Computed values

crystal & space group & functional & result \\
\hline
YInSe2 & R3m & SevenNet-l3i5 (machine-learned potential) & arithmetic mean of the Voigt and Reuss shear moduli 10.93 GPa; Hill Young's modulus E_H 29.27 GPa; elastic modulus C11 52.17 GPa; elastic modulus C12 21.51 GPa; elastic modulus C13 21.10 GPa; elastic modulus C33 42.34 GPa \\
tetragonal Ir2HfY & P4/mmm & SevenNet-l3i5 (machine-learned potential) & formation enthalpy -0.94 eV/atom \\